Calculated properties

With PBEsol, we obtain for BaRuP (P4/nmm) an ω_ln of 14.4 meV and an electron–phonon coupling constant times mean square phonon energy of 122 meV².
Calculations on MgNi3B2 (P6_222) with PBEsol yield an ω_ln of 29.4 meV and an electron–phonon coupling constant times mean square phonon energy of 183 meV².
With PBEsol, we obtain for LiRhGa2 (Fm-3m) an ω_ln of 10.8 meV, a defect-free London length λ_L of 35 nm, a ξ_0 (clean limit) of 195 nm, a relative spread of the superconducting gap Δ_k across the Fermi surface of 48 % and an electron–phonon coupling constant times mean square phonon energy of 170 meV².
With PBEsol, we obtain for NiAs-type TiSb (P63/mmc) an ω_ln of 13.6 meV and an electron–phonon coupling constant times mean square phonon energy of 123 meV².
With PBEsol, we obtain for LiZr2Tc (Fm-3m) an ω_ln of 14.7 meV, a defect-free London length λ_L of 45 nm, a ξ_0 (clean limit) of 142 nm, a relative spread of the superconducting gap Δ_k across the Fermi surface of 23 % and an electron–phonon coupling constant times mean square phonon energy of 231 meV².
Calculations on K8Pb (R-3) with PBEsol yield an ω_ln of 3.4 meV and an electron–phonon coupling constant times mean square phonon energy of 7 meV².
With PBEsol, we obtain for RhPd2Be2 (I4/mmm) an ω_ln of 19.6 meV and an electron–phonon coupling constant times mean square phonon energy of 236 meV².
Calculations on HfTiAl (P6_3/mmc) with PBEsol yield an ω_ln of 15.0 meV, a defect-free London length λ_L of 65 nm, a ξ_0 (clean limit) of 519 nm and an electron–phonon coupling constant times mean square phonon energy of 171 meV².